Ti2InN (titanium indium nitride) [R3m], (11-20) surface plane, slab thickness = 7.6 Å by r²SCAN+SOC (remark: doubtful: it includes the strain energy of another functional's geometry) → surface energy per unit area 1.9 J/m^2
W2Mo3AlN6 [P3m1], neutral W vacancy (site 1 of 2), 48-atom cell, from the pure elements by BLYP (remark: doubtful: it includes the strain energy of another functional's geometry) → energy of formation 0.1 eV
CoLiCs2C6N6 [Fm-3m], neutral carbon vacancy defect (Vac(C)), 32-atom host supercell by HSE → computed largest Eg near the Fermi energy 4.710 eV, computed ε(lowest unoccupied) − ε(highest occupied) 4.710 eV, total spin magnetic moment of the cell 2 μ_B, maximum site-projected spin moment 1.406 μ_B
Ta3WN4 (tantalum tungsten nitride) [C2] by TM (remark: doubtful: it includes the strain energy of another functional's geometry) → formation energy -1.0 eV atom⁻¹
HfTi2GeO8 [Pm], neutral O vacancy (site 7 of 8), 24-atom cell by DD-PBE0 → computed largest Eg near the Fermi energy 3.290 eV, computed ε(lowest unoccupied) − ε(highest occupied) 2.589 eV
V8Co3Pd9 [Cm] by GGA-PBEsol (remark: doubtful) → formation energy -0.2 eV atom⁻¹
CuTiGe (copper titanium germanide) [I4/mmm], (001) surface plane, slab thickness = 13.0 Å by HSE → WF 3.6 eV
ordered In0.5Ga0.5As0.5Sb0.5 (11-20) [P3m1], slab thickness = 6.5 Å by HSE → IP 5.4 eV
HfMnPd14 [P4/mmm], neutral Hf-on-Pd antisite (site 2 of 5), 32-atom cell by r²SCAN → spin polarisation in the vicinity of the Fermi level -6.49 %, total spin magnetic moment of the cell 9.453 μ_B, maximum site-projected spin moment 4.104 μ_B
Zr2AlSi2 [Immm] by GGA-PBEsol → Debye temperature from elastic wave velocities 520.8 K
MgHf2S4 [C2/m], (001) surface, 11.0 Å film by HSE12s (remark: doubtful: it includes the strain energy of another functional's geometry) → surface energy per unit area 1.8 J/m^2
Y3AlO [R-3m], Fe substituting for Al, 1 in 7 by HSE (remark: doubtful) → total spin magnetic moment of the cell 1.789 μ_B
Ag-Cu-Zn compound AgCu4Zn8 [C2/m], neutral silver-on-copper antisite (Ag(Cu)), 26-atom cell, μi = μi(pure element) by PET-OMat-S (machine-learned potential) → energy of formation 0.5 eV
ordered AlP0.4Sb0.6 (100) [Imm2], slab thickness = 4.2 Å by HSE → average nearest-neighbor distance 2.424 Å, film thickness measured between the outermost atomic centers 3.110 Å, minimum atomic pair distance r_min 2.288 Å
Zn-In compound ZnIn2 [Fm-3m], cadmium replacing indium (Cd(In)), 1 in every 16 substituted by r²SCAN+SOC (remark: doubtful: it includes the strain energy of another functional's geometry) → substitution energy 0.0 eV
nickel pyrovanadate [C2/m] by r²SCAN → maximum site-projected spin moment 1.661 μ_B
AlBaSiF (100) [P4/nmm], slab thickness = 4.2 Å by HSE → computed direct band gap 1.085 eV
Y6SbTe3S2 [C2/m] by HISS → computed energy gap 0.0 eV
9R-barium germanate by SCAN+rVV10 → mh* (harmonic average over directions) 1.816 m_0
Y5Cu4Al [P4/mmm], (110) surface, 7.3 Å film by PET-OMat-S (machine-learned potential) → surface energy per unit area 1.0 J/m^2
Ag-In-Sn compound Ag2In2Sn [P4/mbm], (100) surface plane, slab thickness = 8.2 Å by HSE (remark: doubtful) → mean density of states in a window of roughly ±0.2 eV centred on EF 0.362 states/eV per atom
MnNi2 [I41/amd], (101) surface, 10.4 Å film by r²SCAN (remark: doubtful) → spin polarisation in the vicinity of the Fermi level -56.95 %
Ba4PoI4 [C2/m], Te substituting for I (5-fold site), 1 in 12 by r²SCAN → substitution energy -0.7 eV
LuLiSTe [P3m1], arsenic replacing tellurium (As(Te)), 1 in every 9 substituted by SCAN+rVV10 → computed largest Eg near the Fermi energy 1.818 eV, computed ε(lowest unoccupied) − ε(highest occupied) 0.000 eV